Calculated properties

Q: What does r2SCAN meta-GGA give for anatase IrO2 (I4_1/amd, tetragonal)?
A: The lattice constant a is 3.886 Å, the lattice constant c is 9.577 Å, the density is 10.30 g/cm³, the mean distance to the nearest neighbour is 1.977 Å and the shortest distance between two atoms is 1.977 Å.
Measurements on IrO2 (tetragonal, P42/mnm) find a density of 11.7 g/cm³ (298 K).